Calculated properties

Task: estimate the HSE06 result for Zn substituting for Ni (site 1 of 2) in La4Ni3O8 in I4/mmm (1 in 6) (remark: doubtful: it includes the strain energy of another functional's geometry).
Answer: substitution energy -3.22 eV